First-principles data

a-In-Ga-O (cation ratio In:Ga = 2:1), Ga atom (bonded to 6 O; 3.11 Å from the defect) at interstitial H (charge -1; as H on metal; nearest metals Ga at 1.8 Å, In at 1.9 Å, Ga at 2.5 Å, Ga at 2.9 Å and Ga at 3.1 Å) by LAK on r2SCAN geometries (remark: such values missed their lab check; a learned potential made the glass; usually not the lowest form at this charge) -> ⁷¹Ga QCC (C_Q) -20.8 MHz
pristine (111) facet of Ag, ordered monolayer of the amine C12H27N (R-NH2 → RNH2*, R = dodecyl), grafting density 5.56 molecules/nm², 2 per simulation cell by r2SCAN+rVV10 on rev-vdW-DF2 geometries (remark: not checked against measurements) -> substrate workfunction (WF) before SAM deposition 4.53 eV
wurtzite GaN [P63mc], Si on Ga's site next to a vacancy of Ga, charge 0, C1 symmetry, local vibrational mode: the highest of 7, mainly a stretch of N-Si by PBEsol at r2SCAN's lattice (remark: the ground state's spin is unsure) -> harmonic frequency ω 909 1/cm
a-Ga-Zn-O (cation ratio Ga:Zn = 1:5), O atom (neighbours Ga at 1.81 Å (which has 4 O), Zn at 1.93 Å (3 O), Zn at 1.96 Å (4 O); 2.93 Å from the defect) at an O vacancy (charge +1; the missing O was bonded to 1 Ga and 3 Zn; nearest metals Ga at 1.7 Å, Zn at 2.0 Å, Zn at 2.6 Å, Zn at 2.8 Å and Ga at 3.2 Å) by LAK on r2SCAN geometries (remark: a learned potential made the glass; this form is never the stable one in HSE06) -> s-orbital spin population in the atom's PAW sphere 0.003 electrons, np↑ − np↓ within the atomic PAW sphere 0.041 electrons
an extra In atom in amorphous HfO2, charge 0, mean over cells' lowest sites by DD-PBE0 on r2SCAN geometries (remark: not checked against measurements; a learned potential made the glass; charge or spin leaves the guest in some cells) -> solution energy (atomic In reference) 0.62 eV
a-In-Ga-O (cation ratio In:Ga = 1:5), O atom (bonded to 4 Ga; 2.93 Å from the defect) at interstitial H (charge -1; as H on metal; nearest metals Ga at 1.5 Å, In at 2.2 Å, Ga at 2.7 Å, Ga at 3.1 Å and Ga at 3.2 Å) by LAK on r2SCAN geometries (remark: such values missed their lab check; a learned potential made the glass; usually not the lowest form at this charge) -> ¹⁷O C_Q -2.22 MHz
single Ta atom adsorbed on the W(110) surface at a biaxial tensile strain of 1.5% by transition-state theory on PBEsol with r2SCAN+rVV10's prefactor (remark: not checked against measurements) -> jump rate per path along the easiest diffusion direction at 25 °C 0.095 s⁻¹, jump rate per path along the easiest diffusion direction at 100 °C 42 s⁻¹, jump rate per path along the easiest diffusion direction at 250 °C 44000 s⁻¹, jump rate per path along the easiest diffusion direction at 400 °C 2.1e+06 s⁻¹
polar o-HfO2 co-doped on the cation sublattice with Y (6.25%) and V (6.25%), stress-free, single Hf28Y2V2O64 special quasirandom structure, collective polarization reversal through the Pbcm intermediate with oxygen crossing the cation planes by r2SCAN+rVV10 (remark: this method missed its lab check; real films switch at far lower fields) -> ideal coercive field from the steepest point of the switching energy profile, forward 14.4 MV/cm, Ec (intrinsic, max. path slope, backward) 12.9 MV/cm
the gas-phase ligand exchange SiH(CH2CH3)(CH3)2 + Zn(C2H5)2 → SiH(CH2CH3)2(CH3) + Zn(C2H5)(CH3) by PW6B95-D3(BJ)//ωB97X-D3(BJ) (remark: not checked against measurements) -> ΔH‡ (298 K, singlet path, vs. separated reactants) 174.4 kJ/mol
Pd in place of one Ni atom 0.7 Å below the Ni-terminated δ-Ni2Si(100) surface, axes b < a < c by BEEF-vdW on rescaled rev-vdW-DF2 geometries (remark: the same calculation in rev-vdW-DF2 missed its lab check on pure metals; the clean slab may be magnetic) -> Pd_Ni defect formation energy (μ_Pd from solid Pd, μ_Ni from ferromagnetic bulk Ni) -0.23 eV
4H-SiC(0001) with one H adatom on each top-layer Si, reaction Si-H* + InMe3 → Si-InMe2* + CH4 (ligand exchange on a hydrogen-ended surface), A_cell = 0.98 nm² by rev-vdW-DF2//r2SCAN+rVV10 (remark: not checked against measurements; on the hexagonally stacked one of this polytype's two terraces) -> adsorption energy E_ads of the reactant (negative = exothermic) -0.40 eV, ΔE from infinitely separated reactants to infinitely separated products -0.91 eV, energy change on going from infinitely separated reactants to surface-bound products, before any desorb -1.05 eV, volatile by-product desorption energy 0.14 eV
α-quartz SiO2(10-10) with a vicinal silanol density of 7.6 nm⁻², those unreacted O-H bonds that were held in place (4 per cell) around the step O-H* + HfCl4 → O-HfCl3* + HCl, 1.3 nm² per periodic cell by finite-field PBEsol (remark: not checked against measurements; each bond is taken as a local mode) -> sum of the infrared intensities of their stretching vibrations before the step, for light polarized along the surface normal 11 km/mol